First-principles data

At the r2SCAN level, VGa3 (space group C2/m) (no spin) shows a volume per atom of 14.8 Å³/atom.
At the r2SCAN+rVV10 level, Pd2CuBr2Cl4 (space group P-1) shows an enthalpy of formation of -0.61 eV/atom.
According to r2SCAN, Pt3MnNdB (space group P6/mmm) has a volumetric mass density of 13.44 g/cc and a DOS(EF) of 0.314 per eV per atom.
According to PBEsol, Cu2AgLiSe2 (space group P4/nmm) has a net magnetic moment μ of 0.00 μ_B/atom.
At the r2SCAN+rVV10 level, GaAuTe2 (space group I-42m) shows an enthalpy of formation of -0.20 eV/atom.
At the r2SCAN level, Ni3BP (space group Pnma) shows a volume per atom of 10.0 Å³/atom.
According to r2SCAN+U, VLuO3 perovskite has a volumetric mass density of 8.31 g/cc and an energy above the lowest-energy combination of other phases of -25 meV per atom.
At the r2SCAN level, Zr2CP (space group P63/mmc) shows an enthalpy of formation of -1.24 eV/atom.